First-principles data

pristine (0001) facet of β-phase Si3N4, surface Si atom (bonded to 3 N, and to F of the adsorbate; 0.2 Å below the adsorbate-free surface's top heavy atom) beside reacted hexafluorobutadiene (split into C2F3 (on N and Si), C2F2 (on N and Si) and F (on Si)), coverage 0.67 × 10¹⁴ cm⁻²; r²SCAN on r²SCAN+rVV10 geometries (remark: the surface is metastable, as it has a lower form; other products may be lower); Bader charge of Si (ground state) 3.13 e; Bader charge of Si (with the core hole, counting its charge) 3.16 e